Simulation summary

When BeHg$_2$MgTe$_4$ [I-4] is calculated with HSE, the theoretical direct band gap is 1.616 eV.